First-principles data

PBEsol+D3 run on Al2Ga2NAs3 in P3m1, trigonal (remark: doubtful: it includes the strain energy of another functional's geometry) finished: energy of formation = -0.39 eV per atom
vdW-DF3-opt1 run on NbRb2Br2I4 in C2/m, monoclinic, +1% uniaxial deformation along [100] finished: density of states within about 0.2 eV of the Fermi level = 1.102 states/eV per atom
r²SCAN run on CsAg2AuS2 in C2/c finished: energy of formation = -0.57 eV per atom
r²SCAN+D3(BJ) run on C7H6N4O in P-1, triclinic finished: volume = 10.2 Å³ per atom
LAK run on Pt5MgP in P4/mmm, tetragonal (remark: doubtful: it includes the strain energy of another functional's geometry) finished: energy of formation = -0.62 eV per atom
GGA-PBEsol run on V2NiCoSb4 in P-3m1, trigonal finished: density of states within about 0.2 eV of the Fermi level = 0.762 states/eV per atom
GGA-PBEsol run on ε-nickel nitride, (10-10) in-plane biaxial strain of +2% finished: density of states within about 0.2 eV of the Fermi level = 0.612 states/eV per atom, energy relative to the unstrained cell = 7.133 meV/atom, mean in-plane stress, positive in tension = 5.909 GPa
GGA-PBEsol run on HfPdGa in P-62m (remark: without LO-TO splitting) finished: top optical phonon = 218 cm⁻¹
GGA-PBEsol run on RuPd4CoSi3 in Amm2 finished: elastic Debye temperature = 299.6 K
r²SCAN run on As9Se4S2 in P-1, triclinic finished: lattice constant a = 6.397 Å, lattice constant b = 6.608 Å, lattice constant c = 9.557 Å, density = 5.083 g/cm³, mean distance to the nearest neighbour = 2.431 Å
r²SCAN run on MgZnLa2In2 in Cmcm finished: volume = 27.8 Å³ per atom
DFT-LDA run on ZrKCs2OF5 in I4mm, tetragonal finished: volume = 18.4 Å³ per atom
r²SCAN run on Ba3ZrTi2O9 in Pmm2, +3% biaxial strain in the (010) plane, other dimensions held finished: energy relative to the unstrained cell = 21.15 meV/atom, mean in-plane stress, positive in tension = 8.011 GPa
r²SCAN run on AgLiC2 in P-6m2, hexagonal, (0001) plane strained biaxially by +3%, remaining dimensions unchanged finished: mean electron mass = 0.35 electron masses
SevenNet-l3i5 (machine-learned potential) run on Sn2Ge2Si3 in R3m, rhombohedral, (0001) in-plane biaxial strain of -1.6% finished: energy relative to the unstrained cell = 4.863 meV/atom, mean in-plane stress, positive in tension = -1.963 GPa
GGA-PBEsol run on Ti2Ca2As2OCl2 in I4/mmm, tetragonal, (001) in-plane biaxial strain of +0.75% finished: density of states within about 0.2 eV of the Fermi level = 0.501 states/eV per atom, largest spin moment on one atom = 0.001 μB, energy relative to the unstrained cell = 1.336 meV/atom, mean in-plane stress, positive in tension = 1.563 GPa
CHGNet 0.3.0+D3(BJ) (machine-learned potential) run on AlIn3P3As in Cm, monoclinic finished: volume = 24.4 Å³ per atom
GGA-PBEsol run on Ba5P4 in Cmce finished: computed smallest direct gap = 0.998 eV
GGA-PBEsol run on Pd5MnSi in P4/mmm, tetragonal, (001) plane strained biaxially by +3.6%, remaining dimensions unchanged finished: net moment = 0.59 μB per atom
r²SCAN+D3(BJ) run on SbN2F5 in Immm, orthorhombic finished: mean electron mass = 1.26 electron masses
AK13 run on SnSc2GeO5 in P3m1, trigonal finished: hole mass (harmonic mean over directions) = 0.323 m_e
PBEsol+DMFT run on Cu4Ni3Co in P-4m2, tetragonal finished: largest lasting moment of a d shell in the paramagnet = 1.407 μB, largest instantaneous moment of a d shell = 1.750 μB, mass enhancement of the quasiparticles = 3.968
HSE run on Ir2Pb in Pnma finished: energy of formation = 0.41 eV per atom
r²SCAN run on SnCuSiP3 in Cm, monoclinic finished: mean distance from the Sn site to its 4 nearest neighbours = 2.530 Å